First-principles data

## PtNiGe2 [P21/m], -0.75% biaxial strain in the (001) plane
MACE-MPA-0 (machine-learned potential) results
energy relative to the unstrained cell: 0.874 meV/atom
mean in-plane stress, positive in tension: -1.193 GPa

## Li3Al [I4/mmm]
GGA-PBEsol results
lowest optical phonon at the zone centre (negative if imaginary): 187.6 cm⁻¹